{"formula": "CH2CO adsorbate on Co(0001)", "xc": "detailed balance with unit sticking on rev-vdW-DF2", "remark": "this method missed its lab check on binding energies", "log10(k_d/s⁻¹) for desorption at 200 °C": 2.6, "log10(k_d/s⁻¹) for desorption at 300 °C": 5.2, "log10(k_d/s⁻¹) for desorption at 400 °C": 7.0}
{"formula": "the reaction Ru(C2H5)Cp(CO)2(g) + 19 O3(g) → Ru(s) + 7 CO2(g) + 2 CO(g) + 19 O2(g) + 5 H2O(g)", "xc": "rev-vdW-DF2", "remark": "this method missed its lab check, putting depositions too far uphill", "reaction energy from total electronic energies [eV]": -62.83, "reaction free energy ΔG(T = 200 °C, p_i = 1 bar for each gas) [eV]": -71.54, "reaction free energy ΔG(T = 300 °C, p_i = 1 bar for each gas) [eV]": -73.41, "reaction free energy ΔG(T = 400 °C, p_i = 1 bar for each gas) [eV]": -75.23}
{"formula": "H:In0.5Ga0.5P(001)-2×2", "case": "reaction InCH3(g) + H* → InH(CH3)* (insertion in a surface bond) at a surface P atom, one H on each dimer, 1.28 nm² cell", "xc": "r2SCAN+rVV10", "remark": "not checked against measurements; one random arrangement of the alloy", "E_a from the adsorbed state [eV]": 0.73, "relative energy of the transition state (zero = separated reactants) [eV]": -0.16, "reverse barrier [eV]": 1.15}
{"formula": "Cp adsorbed on Al/Ni-terminated NiAl(110) precovered with 2.4 Ni(Cp) per nm²", "case": "1.64 nm² cell", "xc": "optB88-vdW//rev-vdW-DF2", "remark": "the same calculation in rev-vdW-DF2 missed its lab check on clean surfaces; the clean surface's cell may differ in width", "adsorption energy difference from the bare surface (positive if weaker) [eV]": 0.47}
{"formula": "Al0.75Sc0.25N:Ga (8.33 cat%), layered hexagonal structure with the layers fixed flat", "case": "clamped to the wurtzite phase's (0001) plane at -1% biaxial strain, one quasi-random Al32Sc12Ga4N48 cell", "xc": "r2SCAN+rVV10", "remark": "the same calculation in HSE06 missed its lab check", "calculated VBM–CBM gap (counting any defect levels) [eV]": 2.17}
{"formula": "B3 AlP", "case": "point defect S_P, charge +1, no free-carrier scattering, 1e20 defects/cm³", "xc": "r2SCAN + T-matrix and Boltzmann transport", "remark": "this method missed its lab check on dopants that give free carriers; the defect's scattering is probably a little low", "average rate of phonon scattering by defects at 1 THz [ns⁻¹]": 0.0028, "average rate of phonon scattering by defects at 1.5 THz [ns⁻¹]": 0.016, "average rate of phonon scattering by defects at 2 THz [ns⁻¹]": 0.062, "average rate of phonon scattering by defects at 3 THz [ns⁻¹]": 0.70, "average rate of phonon scattering by defects at 4 THz [ns⁻¹]": 3.8, "average rate of phonon scattering by defects at 6 THz [ns⁻¹]": 3.7}
{"formula": "HCN* dissociation to CN* + H* at the (110) surface of tungsten", "xc": "rev-vdW-DF2", "remark": "not checked against measurements", "reaction energy with each species adsorbed separately [eV]": -0.06}
{"formula": "gas-phase reaction ZnCl(OH) → ZnCl + OH", "xc": "PBE0-D3(BJ)", "remark": "not checked against measurements", "ΔH_diss(298 K) of the bond [kJ/mol]": 388.9, "entropy of reaction at 298 K and 1 bar [J/(mol K)]": 140}
{"formula": "gaseous MgH(NHMe)", "case": "name: hydrido(methylamido)magnesium", "xc": "binary-encounter-Bethe (BEB) theory on Hartree-Fock orbitals with an ωB97M-V threshold", "remark": "not checked against measurements", "total electron ionization cross section at 10 eV [Å²]": 0.398, "total electron ionization cross section at 12 eV [Å²]": 1.02, "total electron ionization cross section at 15 eV [Å²]": 2.24, "total electron ionization cross section at 20 eV [Å²]": 4.35, "total electron ionization cross section at 30 eV [Å²]": 6.98, "total electron ionization cross section at 50 eV [Å²]": 8.81}
{"formula": "cubic GaSb", "sg": "F-43m", "case": "interstitial hydrogen at a coherent (111) twin boundary, a rotation twin, charge +1", "xc": "r²SCAN", "Bader charge of H at the lowest-energy site in the fault [e]": -0.38, "shortest interatomic distance from H at its lowest-energy position in the fault [Å]": 1.775, "net atomic charge of H from Bader analysis, far from the fault [e]": -0.38, "nearest-neighbor distance of H far from the fault [Å]": 1.768}
{"formula": "beta-Si3N4", "case": "point defect Ti_Si, charge -2, spin 1, about Cs symmetry, nucleus: N with 3 Si at 1.72 to 1.76 Å, 3.25 Å from the atom with the most spin", "xc": "HSE06", "¹⁴N HFC principal value A_ii (lowest in magnitude) [MHz]": 4.22, "intermediate-magnitude principal value of the ¹⁴N hyperfine tensor [MHz]": 4.28, "principal ¹⁴N hyperfine coupling constant of largest magnitude [MHz]": 5.35, "core-polarization contribution to the ¹⁴N isotropic hyperfine coupling constant [MHz]": -0.12}
{"formula": "the gas-phase dissociative electron attachment e⁻ + Te(NCO)2 → Te(NCO)⁻ + NCO", "xc": "PBE0-D3(BJ)//ωB97X-D3(BJ)", "remark": "not checked against measurements", "0 K thermochemical limit for the reaction [eV]": 0.09}
{"formula": "amorphous indium gallium zinc oxide with an atomic ratio of In:Ga:Zn = 3:1:1", "case": "O atom (neighbours Ga at 1.88 Å (which has 4 O), In at 2.10 Å (4 O), In at 2.12 Å (5 O); 2.56 Å from the defect) at an O vacancy (charge +2; the missing O was bonded to 3 In; nearest metals In at 2.6 Å, In at 2.6 Å, In at 2.7 Å, In at 3.1 Å and In at 3.5 Å)", "xc": "LAK ΔSCF on r2SCAN geometries", "remark": "not checked against measurements; a learned potential made the glass; without the cell's charged background, about 0.2 eV higher per unit of positive charge", "O 1s core-level binding energy shift relative to the O average in the defect-free film [eV]": 0.84}
{"formula": "gas-phase dissociation isoprene⁺ → CH3C(CH2)CCH2 + H⁺", "case": "parent molecule: 2-methyl-1,3-butadiene", "xc": "ωB97M-V//ωB97X-D3(BJ)", "remark": "not checked against measurements", "dissociation energy D_0 [eV]": 9.14}
{"formula": "alpha-quartz SiO2", "sg": "P3_221", "case": "(F_O + H_i) complex, charge +1, spin 1/2, about C1 symmetry, nucleus: F with 2 Si at 1.73 to 1.79 Å, part of the defect, 3.77 Å from the atom with the most spin", "xc": "DD-PBE0 on HSE06 geometries", "remark": "this charge is never the stable one", "Fermi contact hyperfine constant for ¹⁹F [MHz]": 0.91, "anisotropic ¹⁹F hyperfine constant b (A∥ = a + 2b) [MHz]": 1.36, "N↑ − N↓ in the atom's Voronoi cell [electrons]": 0.000}
{"formula": "reaction [NiCl2]2(g) + 8 SiHCl3(g) → Ni2Si(s) + 7 SiCl4(g) + 4 H2(g)", "xc": "rev-vdW-DF2", "remark": "this method missed its lab check, putting depositions too far uphill", "reaction energy from total electronic energies [eV]": -6.35, "reaction free energy ΔG(T = 200 °C, p_i = 1 bar for each gas) [eV]": -6.49, "reaction free energy ΔG(T = 300 °C, p_i = 1 bar for each gas) [eV]": -6.49, "reaction free energy ΔG(T = 400 °C, p_i = 1 bar for each gas) [eV]": -6.49}